We ran MS-PBEl on intermetallic Lu2RhNi [P4/mmm] and found that its formation energy is -0.67 eV per atom. We ran HSE06+D3(BJ) on HfNI [P4/nmm] and found that its formation energy is -1.67 eV per atom. When SnGe3Si8 [P3m1] is calculated with rev-vdW-DF2 (remark: doubtful: it includes the strain energy of another functional's geometry), the formation energy is 0.07 eV per atom. When Sn3S5Se [R3] is calculated with vdW-DF2, the formation energy is -0.39 eV per atom. When barium aluminum tantalum oxide (Ba2AlTaO6) [P4/mmm] is calculated with r2SCAN, the formation energy is -3.29 eV per atom. We ran LDA on ZnMgSeS [P1] and found that its formation energy is -1.00 eV per atom. We ran HSE06 on intermetallic Rh2MgIn [P4/mmm] and found that its formation energy is -0.71 eV per atom. When Mo2TaSiC4 [P3m1] is calculated with optB86b-vdW, the formation energy is 0.11 eV per atom. When intermetallic HfTiNbZn [P4mm] is calculated with SevenNet-l3i5 (machine-learned potential), the formation energy is -0.08 eV per atom. We ran PBEsol on GaAgCaSe2S [P1] and found that its formation energy is -0.93 eV per atom. We ran PET-OMat-S (machine-learned potential) on calcium cadmium arsenide (Ca3Cd2As4) [C2/m] and found that its formation energy is -0.77 eV per atom. We ran PBEsol on AgBiS [Pnma] and found that its formation energy is -0.04 eV per atom. We ran LDA on Mg3HgTe3Se [R3m] (remark: doubtful: it includes the strain energy of another functional's geometry) and found that its formation energy is -0.72 eV per atom. When yttrium platinum boride (YPt6B2) [P6/mmm] is calculated with HSE06 (remark: doubtful: it includes the strain energy of another functional's geometry), the formation energy is -0.84 eV per atom. We ran PET-OMAD-S (machine-learned potential) on Cd3WN4 [I-42m] and found that its formation energy is -0.04 eV per atom. We ran r²SCAN+D3(BJ) on Hf2PtSe3Te3 [Cm] and found that its formation energy is -0.95 eV per atom.